DFT results

[DD-r2SCAN] HZO (Pc, #7), lanthanum–carbon defect pair (La_Hf–C_O), an ordered alloy, in its lowest form at each charge (remark: not checked against measurements): (1+/1−) charge transition level above the VBM = 3.54 eV, rate of change with pressure of E_T − E_V for the (+1/-1) level = 2 meV/GPa, pressure coefficient of E_C − ε(+1/-1) = 12 meV/GPa